Simulation summary

transition-state theory on optB88-vdW//r2SCAN+rVV10 gives HfCl4 adsorbed on a full inhibitor layer of butyltrihydroxysilane (bound by Si(nBu)(OH)3 + NH2* → SiC4H11O3* + NH3; 3.4 per nm²), less one molecule per cell, on amorphous Si3N4 with 4.3 NH2 and 4.3 NH per nm² (1.16 nm² cell) (remark: not checked against measurements; one patch of a glass that a learned potential made; the reference layer relaxed to a lower form; the slab has a lower form; with estimated vibrations) an activation energy of non-dissociative desorption at 250 °C (Arrhenius) of 1.74 eV, a log10 k_des (k_des in s⁻¹) for desorption of the intact molecule at 150 °C of -1.9, a log10 k_des (k_des in s⁻¹) for desorption of the intact molecule at 250 °C of 2.0 and a log10 k_des (k_des in s⁻¹) for desorption of the intact molecule at 350 °C of 4.7. transition-state theory on r2SCAN+rVV10 gives HfCl4 adsorbed on a full inhibitor layer of 1,2,4-triazole (bound by triazole → C2H3N3*; 2.7 per nm²) on bare W(110) (1.48 nm² cell) (remark: not checked against measurements; with estimated vibrations) an activation energy of non-dissociative desorption at 250 °C (Arrhenius) of 1.60 eV, a log10 of the pre-exponential factor for molecular desorption in s⁻¹ at 250 °C of 18.3, a log10 k_des (k_des in s⁻¹) for desorption of the intact molecule at 150 °C of -0.7, a log10 k_des (k_des in s⁻¹) for desorption of the intact molecule at 250 °C of 2.9 and a log10 k_des (k_des in s⁻¹) for desorption of the intact molecule at 350 °C of 5.4. transition-state theory on HSE06-D3(BJ)//r2SCAN+rVV10 gives MoCl5 adsorbed on a full inhibitor layer of methanesulfonic acid (bound by MeSO3H + OH* → CH3SO3* + H2O; 3.4 per nm²), less one molecule per cell, on amorphous SiO₂ with 4.1 OH/nm² (supercell area of 1.45 nm²) (remark: not checked against measurements; one patch of a glass that a learned potential made; the slab has a lower form; with estimated vibrations) an activation energy of non-dissociative desorption at 400 °C (Arrhenius) of 0.98 eV, a log10 k_des (k_des in s⁻¹) for desorption of the intact molecule at 250 °C of 8.7, a log10 k_des (k_des in s⁻¹) for desorption of the intact molecule at 400 °C of 10.9 and a log10 k_des (k_des in s⁻¹) for desorption of the intact molecule at 550 °C of 12.2. transition-state theory on optB88-vdW//r2SCAN+rVV10 gives bis(cyclopentadienyl)dihydridomolybdenum adsorbed on a full inhibitor layer of acetic acid (bound by AcOH → C2H3O2* + ½ H2; 5.6 per nm²) on bare TiN(100) (1.78 nm² cell) (remark: not checked against measurements; with estimated vibrations) an activation energy of non-dissociative desorption at 250 °C (Arrhenius) of 0.53 eV, a log10 k_des (k_des in s⁻¹) for desorption of the intact molecule at 150 °C of 10.7, a log10 k_des (k_des in s⁻¹) for desorption of the intact molecule at 250 °C of 11.9 and a log10 k_des (k_des in s⁻¹) for desorption of the intact molecule at 350 °C of 12.7. transition-state theory on rev-vdW-DF2//r2SCAN+rVV10 predicts that HfCl4 adsorbed on a full inhibitor layer of butylamine (bound by BuNH2 → C4H10N* + ½ H2; 2.5 per nm²) on clean Ru(0001) (supercell area of 1.57 nm²) (remark: not checked against measurements; with estimated vibrations) has an activation energy of non-dissociative desorption at 250 °C (Arrhenius) of 0.75 eV, a log10 k_des (k_des in s⁻¹) for desorption of the intact molecule at 150 °C of 8.6, a log10 k_des (k_des in s⁻¹) for desorption of the intact molecule at 250 °C of 10.4 and a log10 k_des (k_des in s⁻¹) for desorption of the intact molecule at 350 °C of 11.5. transition-state theory on HSE06-D3(BJ)//r2SCAN+rVV10 gives bis(cyclopentadienyl)dihydridomolybdenum adsorbed on amorphous WO3 with 4.1 OH per nm² (a model of tungsten's native oxide) (1.46 nm² cell) (remark: not checked against measurements; one patch of a glass that a learned potential made) an activation energy of non-dissociative desorption at 250 °C (Arrhenius) of 1.23 eV, a log10 k_des (k_des in s⁻¹) for desorption of the intact molecule at 150 °C of 2.9, a log10 k_des (k_des in s⁻¹) for desorption of the intact molecule at 250 °C of 5.7, a log10 k_des (k_des in s⁻¹) for desorption of the intact molecule at 350 °C of 7.6 and a log10 k_des (k_des in s⁻¹) for desorption of the intact molecule at 450 °C of 9.0. transition-state theory on r2SCAN+rVV10 gives MoCl5 adsorbed on a full inhibitor layer of phenol (bound by phenol + OH* → C6H5O* + H2O; 3.6 per nm²) on amorphous Al₂O₃ with 7.2 OH/nm² (supercell area of 1.11 nm²) (remark: not checked against measurements; one patch of a glass that a learned potential made; the slab has a lower form; with estimated vibrations) an activation energy of non-dissociative desorption at 400 °C (Arrhenius) of 0.54 eV, a log10 of the pre-exponential factor for molecular desorption in s⁻¹ at 400 °C of 16.5, a log10 k_des (k_des in s⁻¹) for desorption of the intact molecule at 250 °C of 11.3, a log10 k_des (k_des in s⁻¹) for desorption of the intact molecule at 400 °C of 12.5 and a log10 k_des (k_des in s⁻¹) for desorption of the intact molecule at 550 °C of 13.2. transition-state theory on r2SCAN+rVV10 gives MoCl5 adsorbed on a full inhibitor layer of aniline (bound by aniline → C6H6N* + ½ H2; 2.6 per nm²) on bare Mo(110) (1.54 nm² cell) (remark: not checked against measurements; each molecule is taken to wait as the bound ion; the adsorbed precursor is ionized, so this holds only at about one per cell; with estimated vibrations) an activation energy of non-dissociative desorption at 400 °C (Arrhenius) of 2.18 eV, a log10 of the pre-exponential factor for molecular desorption in s⁻¹ at 400 °C of 16.8, a log10 k_des (k_des in s⁻¹) for desorption of the intact molecule at 250 °C of -4.1, a log10 k_des (k_des in s⁻¹) for desorption of the intact molecule at 400 °C of 0.6 and a log10 k_des (k_des in s⁻¹) for desorption of the intact molecule at 550 °C of 3.5. transition-state theory on optB88-vdW//r2SCAN+rVV10 gives bis(ethylbenzene)molybdenum adsorbed on amorphous TiO₂ with 4.1 OH/nm² (supercell area of 1.46 nm²) (remark: not checked against measurements; an electron probably moves on adsorption; one patch of a glass that a learned potential made; the adsorbed molecule is an ion) an activation energy of non-dissociative desorption at 250 °C (Arrhenius) of 1.80 eV, a log10 k_des (k_des in s⁻¹) for desorption of the intact molecule at 150 °C of -3.0, a log10 k_des (k_des in s⁻¹) for desorption of the intact molecule at 250 °C of 1.1, a log10 k_des (k_des in s⁻¹) for desorption of the intact molecule at 350 °C of 3.9 and a log10 k_des (k_des in s⁻¹) for desorption of the intact molecule at 450 °C of 5.9. transition-state theory on optB88-vdW//r2SCAN+rVV10 gives pentakis(dimethylamido)tantalum adsorbed on amorphous HfO₂ with 6.7 OH/nm² (supercell area of 1.19 nm²) (remark: not checked against measurements; a lower, reacted state exists; one patch of a glass that a learned potential made) an activation energy of non-dissociative desorption at 250 °C (Arrhenius) of 1.34 eV, a log10 k_des (k_des in s⁻¹) for desorption of the intact molecule at 150 °C of 4.2, a log10 k_des (k_des in s⁻¹) for desorption of the intact molecule at 250 °C of 7.3, a log10 k_des (k_des in s⁻¹) for desorption of the intact molecule at 350 °C of 9.3 and a log10 k_des (k_des in s⁻¹) for desorption of the intact molecule at 450 °C of 10.8. transition-state theory on optB88-vdW//r2SCAN+rVV10 gives butanethiol adsorbed on clean Cu(110) (supercell area of 1.08 nm²) (remark: not checked against measurements) an activation energy of non-dissociative desorption at 250 °C (Arrhenius) of 1.03 eV, a log10 k_des (k_des in s⁻¹) for desorption of the intact molecule at 150 °C of 5.2, a log10 k_des (k_des in s⁻¹) for desorption of the intact molecule at 250 °C of 7.5, a log10 k_des (k_des in s⁻¹) for desorption of the intact molecule at 350 °C of 9.1 and a log10 k_des (k_des in s⁻¹) for desorption of the intact molecule at 450 °C of 10.2.